Calculated properties

[r²SCAN] monoclinic HfO2 in P21/c, Al on Hf's site next to interstitial Cu, charge 0: QTAIM charge of a single O atom 3.1 Å away from the defect centre = -1.30 e, QTAIM charge of a single Hf atom 3.1 Å away from the defect centre = 2.64 e, QTAIM charge of a single Hf atom 3.3 Å away from the defect centre = 2.66 e, ⟨q_Bader⟩ over 2 Hf atoms at 3.4 Å from the defect centre = 2.65 e, QTAIM charge of a single Hf atom 3.5 Å away from the defect centre = 2.64 e, QTAIM charge of a single Hf atom 3.6 Å away from the defect centre = 2.66 e